PBEsol gives O7 Sc1 Si2 Y1 in #12 (67% unlike-species pairs, C2 ordering) a formation energy of -3.31 eV per atom.

PBEsol gives Co6FeNi7 in P4/mmm a magnetic moment of 1.27 μB per atom.